Q: What does harmonic transition-state theory on r²SCAN+rVV10//rev-vdW-DF2 give for the surface step BH₃* + Cl* → BH₂* + HCl* on the (0001) face of ruthenium (remark: the same calculation in rev-vdW-DF2 missed its lab check on barriers; no saddle, and the path may rise further)?
A: The log10(k_f/s⁻¹) at 200 °C, per site at unit coverages is -9.3, the log10(k_f/s⁻¹) at 300 °C, per site at unit coverages is -5.0, the log10(k_f/s⁻¹) at 400 °C, per site at unit coverages is -1.9 and the log10 of the backward rate constant in site⁻¹ s⁻¹ at 300 °C and unit coverages is 12.4.